Simulation summary

HgGeSb2 in I-42d, (110) slab, 11.2-Å-thick slab; DFT-r2SCAN; average nearest-neighbor distance: 2.672 Å; film thickness (nucleus to nucleus): 10.10 Å; separation of the closest pair of atoms: 2.567 Å
Zr2PdNi2, film with its surfaces parallel to the (100) planes, about 10 Å thick, orientation given in the ordered crystal's axes, with iron in place of the outermost nickel; DFT-PBEsol; average nearest-neighbor distance: 2.542 Å; separation of the outermost nuclei along the surface normal: 8.894 Å; nearest-neighbor distance between a substituted site and the rest of the film: 2.482 Å
Ca6Pd5Ag, (010) film, about 15 Å thick ({110} on the underlying cubic axes), with Sr for the outermost Ca; DFT-PBEsol; average nearest-neighbor distance: 2.950 Å; separation of the outermost nuclei along the surface normal: 13.09 Å; nearest-neighbor distance between a substituted site and the rest of the film: 3.079 Å
BaAgSbSe3 in P21/m, (010) slab, 6.3-Å-thick slab; DFT-PBEsol; average nearest-neighbor distance: 2.686 Å; film thickness (nucleus to nucleus): 5.009 Å; separation of the closest pair of atoms: 2.504 Å